First-principles data

| Formula | Case | Theory | Maximum attractive force on the departing MoF₃S [eV/Å] | Δz of MoF₃S at F_max [Å] | Ejection angle from the surface normal as the MoF₃S clears the surface [degrees] | Lateral kinetic energy of MoF₃S as it clears the surface [eV] | Rovibrational kinetic energy of MoF₃S as it clears the surface [eV] | Total kinetic energy of the slab atoms at the moment the MoF₃S comes clear [eV] |
|---|---|---|---|---|---|---|---|---|
| monolayer MoS₂ with 2.9 F per nm² added | recoil ejection of MoF3S from the surface, individual trajectory after a 2.295 eV surface-normal kick toward the vacuum on MoF₃S as a whole, linked to the slab by 1 Mo–S bond, its Mo located 1.57 Å below the uppermost atom, 1.40 nm² cell at 0 K | r2SCAN molecular dynamics | 1.94 | 0.620 | 22 | 0.03 | 0.04 | 0.55 |